When O diffusion along the Σ19 (116)[1-10] symmetric tilt grain boundary in bcc Mo is calculated with PBEsol (remark: the same calculation in r2SCAN missed its lab check), the segregation energy from its most stable site in bulk Mo (negative if bound) is -2.64 eV.
When cobalt interstitial in amorphous AlN (q = 0, ensemble mean over amorphous models, lowest-energy site in each) is calculated with r2SCAN+rVV10 on r2SCAN geometries (remark: not checked against measurements; a learned potential made the glass), the solution energy (against bulk Co) is 1.67 eV and the solution energy (against a free Co atom) is -3.22 eV.
When a Si vacancy near the interface of Si2N2O on Si(001) (5.0 Å into the Si from interface 2, at a site bonded to 4 Si, Fermi level at the VBM of Si, against Si) is calculated with HSE06 (remark: one site in one model; a nearby site is lower; a lower state of another sort isn't counted; not checked against measurements), the formation energy (charge -1) is 4.18 eV.
When Me-amd adsorbed on Al-terminated Ni2Al3(10-11) (Me-amd: N,N'-dimethylacetamidinate) is calculated with rev-vdW-DF2, the net Bader charge on the adsorbate is -0.98 e, the work function change on adsorption (one adsorbate per 1.21 nm²) is -0.88 eV and the highest harmonic wavenumber of the adsorbate is 3078 cm-1.
When the (Sn_Hf–Cu_i) defect complex in monoclinic hafnium oxide (charge +2, spin 1/2, about C1 symmetry, nucleus: Cu with 4 O at 1.90 to 1.93 Å, 1 Sn at 2.53 Å and 1 Hf at 2.56 Å, part of the defect and with the most spin) is calculated with HSE06 (remark: transition-metal guests' couplings missed their lab check; much of the isotropic part may be the PAW potential's error; the orbital term is left out, and may be large), the principal ⁶³Cu hyperfine value (smallest in size) is -103 MHz, the principal ⁶³Cu hyperfine value (middle in size) is -114 MHz, the principal ⁶³Cu hyperfine value (largest in size) is -890 MHz and the core-polarization part of the isotropic ⁶³Cu hyperfine coupling is -195 MHz.
We ran LAK on r2SCAN geometries on a Ga atom (bonded to 5 O; 2.88 Å from the defect) at interstitial H (charge -1; as a hydroxyl; nearest metals Ga at 2.5 Å, Ga at 2.5 Å, Ga at 2.7 Å, Ga at 2.9 Å and Ga at 3.1 Å) in amorphous form of Ga2O3 (remark: such values missed their lab check; a learned potential made the glass; metals trap two of the electrons) and found that its quadrupole coupling C_Q of ⁷¹Ga is -21.5 MHz.
When Ge diffusing by the vacancy mechanism in zirconium carbide (Fm-3m, no. 225) (occupying the Zr lattice site, associated with a missing Zr atom) is calculated with PBEsol on r2SCAN geometries (remark: the same calculation in r2SCAN missed its lab check; a lower path may be missing), the activation energy of diffusion at a fixed vacancy concentration is 1.88 eV.
We ran r2SCAN on a Ga atom (bonded to 5 O; to 4 O without the defect; 3.84 Å from the defect) at an O vacancy (charge +2; the missing O was bonded to 4 In; nearest metals In at 2.1 Å, In at 2.2 Å, In at 2.2 Å, In at 2.2 Å and Ga at 3.4 Å) in amorphous In-Ga oxide (In:Ga = 1:1) (remark: not checked against measurements; a learned potential made the glass; without the cell's charged background, about 0.2 eV higher per unit of positive charge; with the core hole its sign may differ) and found that its initial-state Ga 1s binding-energy shift (relative to its element's mean in the defect-free film) is 0.22 eV and its initial-state Ga 1s binding-energy shift (relative to the same atom without the defect) is 0.34 eV.